{"formula": "hexagonal Ba2Cl2PTl", "sg": "P-6m2", "xc": "DFT (LDA)", "remark": "doubtful: it includes the strain energy of another functional's geometry", "E_form [eV per atom]": -1.41}
{"formula": "monoclinic La2P2RhRu3Si2", "sg": "C2", "xc": "SOGGA", "E_form [eV per atom]": -1.09}
{"formula": "monoclinic ordered Ga0.2Sc0.4Al0.4N", "sg": "C2/m", "xc": "SCAN", "remark": "doubtful: it includes the strain energy of another functional's geometry", "E_form [eV per atom]": -1.42}
{"formula": "monoclinic ordered Mo0.5W0.5ReS2Te2", "sg": "Cm", "xc": "SOGGA11", "remark": "doubtful: it includes the strain energy of another functional's geometry", "E_form [eV per atom]": -0.33}